Simulation summary

- monoclinic HfO2, carbon–hydrogen complex (C_O–H_i), charge +3, at a 3-fold site of O, C1 symmetry, local vibrational mode: the 3rd highest of 5, a bend or wag of H across its bond to C: r2SCAN meta-GGA harmonic isotope shift ν(¹³C) − ν(¹²C) for substitution of the defect C atom -4.7 1/cm, harmonic wavenumber shift Δν for ¹⁸O-for-¹⁶O substitution at one oxygen atom 1.45 Å from the defect's carbon -3.6 1/cm
- Si, nitrogen interstitial (N_i), charge -1, C2 symmetry, local vibrational mode: the highest of 2, an asymmetric Si-N-Si stretch: r2SCAN meta-GGA ν_harm(¹⁵N) − ν_harm(¹⁴N) for isotopic substitution of the defect N -32.9 1/cm